first transition structure for hydrolytic Si–O bond scission aided by NH₃ in Si(OH)₃-OSiH₃ (a molecular model of SiO₂) in aqueous medium, 3 further explicit waters, etchant at 1 mol/L, associative path; at this point: Si-O forms and H transfer by ωB97M-V/SMD//B3LYP-D4 -> Si-O Wiberg bond order (bond to the leaving group) 0.62, intrinsic atomic orbital charge on the central Si 1.87 e, intrinsic atomic orbital charge on the leaving O -1.03 e, Si-O Wiberg bond order (forming bond) 0.32
O_i in a-In₂O₃, at a site where it rests at charge 0 as a peroxide ion, with O bonded to In at 2.24 Å, In at 2.37 Å, In at 2.47 Å, and O bonded to In at 2.28 Å, In at 2.29 Å, In at 2.31 Å, Fermi level at the conduction band minimum, against ½O2 by r2SCAN meta-GGA (remark: a learned potential made the glass; not checked against measurements, and a related check on crystals missed; a single hole may be bound too weakly; one site in one model) -> formation energy (charge -1) 0.25 eV